First-principles data

Task: estimate the band alignment in G0W0 (on r2SCAN's bands) result for the (100) surface of LaSF (space group No. 129) (atoms: as cut).
Answer: IP (G0W0) 5.05 eV and E_vac − E_CBM (G_0W_0) 2.02 eV

Task: estimate the band alignment in G0W0 (on r2SCAN's bands) result for the (110) surface of Ga2SiS (space group No. 122).
Answer: IP (G0W0) 6.04 eV and E_vac − E_CBM (G_0W_0) 3.74 eV